r²SCAN gives the (100) surface plane of Ta-V-Fe compound Ta6VFe (I4/mmm) (t_film = 4.5 Å) a N(E) within ~0.2 eV of EF of 1.397 states/eV per atom.

r²SCAN gives the (10-10) surface of CaY2Ag6 (P6/mmm) (14.0 Å film) a N(E) within ~0.2 eV of EF of 0.689 states/eV per atom.

HISS+SOC gives the (100) surface plane of Ta-W-Mn compound Ta2WMn (Pmma) (t_film = 8.9 Å) a N(E) within ~0.2 eV of EF of 0.570 states/eV per atom.

HSE03 gives the (110) surface plane of Hf-Mn-Ir compound Hf3MnIr2 (P4/mmm) (t_film = 6.9 Å) a N(E) within ~0.2 eV of EF of 0.398 states/eV per atom, a spin polarization around the Fermi energy of -2.34 % and a maximum site-projected spin moment of 4.319 Bohr magnetons.

HSE gives a (110)-cut slab of Ba-Ag compound Ba3Ag5 (ca. 9 Å thick, outermost barium exchanged for strontium) a N(E) within ~0.2 eV of EF of 0.456 states/eV per atom.

GGA-PBEsol predicts that the Ti3NSe (110) surface (Cmcm) (t_film = 9.2 Å) has a N(E) within ~0.2 eV of EF of 0.640 states/eV per atom.

r2SCAN+D3(BJ)-ATM gives the (101) surface of CaSc2In3 (P4/mmm) (13.6 Å film) a N(E) within ~0.2 eV of EF of 0.642 states/eV per atom.

GGA-PBEsol gives a (001) film of Ca8Mg2Rh (about 13 Å thick (on the ordered crystal's own axes), with Ba for the outermost Ca) a N(E) within ~0.2 eV of EF of 1.044 states/eV per atom.

r²SCAN gives the (110) surface plane of Mg-Ag-Bi compound MgAgBi (F-43m) (t_film = 7.0 Å) (remark: doubtful) a N(E) within ~0.2 eV of EF of 0.172 states/eV per atom.

GGA-PBEsol gives the (110) surface of Sc5Rh4Sn (P4/mmm) (4.4 Å film) (remark: doubtful) a N(E) within ~0.2 eV of EF of 0.690 states/eV per atom.

GGA-PBEsol gives the (110) surface of Fe3PtPd2 (Pmmm) (6.5 Å film) a N(E) within ~0.2 eV of EF of 0.889 states/eV per atom and a maximum site-projected spin moment of 3.120 Bohr magnetons.

GGA-PBEsol predicts that MnAu2Ag (I-4m2) has a N(E) within ~0.2 eV of EF of 0.383 states/eV per atom, an average vF of 6.977 10⁵ m/s, a spin polarization around the Fermi energy of -25.03 %, a Voigt–Reuss–Hill shear modulus of 39.38 GPa, an aggregate Young's modulus Y (VRH) of 108.4 GPa and a stiffness matrix element C11 of 173.5 GPa.

r2SCAN+rVV10 gives the (110) surface of TaMnCo2 (Fm-3m) (4.2 Å film) a N(E) within ~0.2 eV of EF of 0.857 states/eV per atom, a spin polarization around the Fermi energy of -21.00 % and a maximum site-projected spin moment of 3.822 Bohr magnetons.

HSE predicts that In4SbTe3 (I4/mmm) has a N(E) within ~0.2 eV of EF of 0.314 states/eV per atom.

GGA-PBEsol predicts that the (100) surface plane of yttrium niobium silicide (YNbSi) (I4/mmm) (t_film = 7.9 Å) has a N(E) within ~0.2 eV of EF of 1.151 states/eV per atom.

vdW-DF2 predicts that the (110) surface plane of calcium lanthanum germanide (Ca3LaGe2) (Pmc2_1) (t_film = 4.2 Å) has a N(E) within ~0.2 eV of EF of 0.762 states/eV per atom.

GGA-PBEsol predicts that the (110) surface plane of V-Rh compound VRh (P4/mmm) (t_film = 15.3 Å) has a N(E) within ~0.2 eV of EF of 1.081 states/eV per atom.

r²SCAN gives the (0001) surface plane of cesium tantalum bromide (Cs2TaBr6) (P-3m1) (t_film = 12.5 Å) a N(E) within ~0.2 eV of EF of 1.186 states/eV per atom.

SCAN+rVV10 gives a (001)-cut slab of Ta-Nb compound TaNb2 (ca. 10 Å thick, outermost niobium exchanged for vanadium) a N(E) within ~0.2 eV of EF of 1.160 states/eV per atom.

HSE gives the (110) surface plane of Ni-Zn-Al compound NiZnAl4 (I4_1/amd) (t_film = 10.2 Å) a N(E) within ~0.2 eV of EF of 0.329 states/eV per atom.

r²SCAN gives the (11-20) surface plane of Ag-Au-In compound Ag2AuIn (P3m1) (t_film = 4.5 Å) (remark: doubtful) a N(E) within ~0.2 eV of EF of 0.408 states/eV per atom.

HSE gives the Sc3Cu3SiGe2 (10-10) surface (P-62m) (t_film = 22.2 Å) a N(E) within ~0.2 eV of EF of 0.133 states/eV per atom.

HISS predicts that the Co-Pt compound Co2Pt (I4/mmm) has a N(E) within ~0.2 eV of EF of 0.374 states/eV per atom, a spin polarization around the Fermi energy of -44.24 % and a maximum site-projected spin moment of 2.088 Bohr magnetons.

HSE predicts that the Fe-Co compound FeCo5 (P4/mmm) has a N(E) within ~0.2 eV of EF of 0.459 states/eV per atom, a spin polarization around the Fermi energy of -60.29 % and a maximum site-projected spin moment of 3.144 Bohr magnetons.

r2SCAN+SOC predicts that the (10-10) surface of LaRhSn (P-62m) (6.4 Å film) has a N(E) within ~0.2 eV of EF of 0.612 states/eV per atom.

HISS predicts that a (10-10)-cut slab of lanthanum gallium antimonide (La6GaSb2) (film thickness ~15 Å, plane indexed on the ordered lattice) has a N(E) within ~0.2 eV of EF of 0.993 states/eV per atom.

r²SCAN gives the (010) surface of Hf3Rh2PdGaAl2 (Amm2) (18.6 Å film) a N(E) within ~0.2 eV of EF of 0.559 states/eV per atom.

r²SCAN predicts that the (010) surface plane of tungsten vanadium oxide (WVO4) (Pmn2_1) (t_film = 9.4 Å) has a N(E) within ~0.2 eV of EF of 0.399 states/eV per atom, a spin polarization around the Fermi energy of 79.10 % and a maximum site-projected spin moment of 1.542 Bohr magnetons.

GGA-PBEsol gives a (110)-cut slab of Ag-In compound AgIn5 (ca. 9 Å thick, outermost indium exchanged for cadmium) (remark: doubtful) a N(E) within ~0.2 eV of EF of 0.386 states/eV per atom.

v2-sregTM gives the (10-10) surface plane of La-Ir-Pt-Sn compound La3Ir2PtSn3 (P-62m) (t_film = 13.0 Å) a N(E) within ~0.2 eV of EF of 0.573 states/eV per atom.

GGA-PBEsol predicts that the (110) surface plane of hafnium zirconium tantalum silicide (Hf2ZrTaSi2) (Fmm2) (t_film = 6.7 Å) has a N(E) within ~0.2 eV of EF of 0.883 states/eV per atom.

r2SCAN+rVV10 predicts that strontium palladium gold silicide (SrPdAuSi2) (I-4m2) has a N(E) within ~0.2 eV of EF of 0.417 states/eV per atom.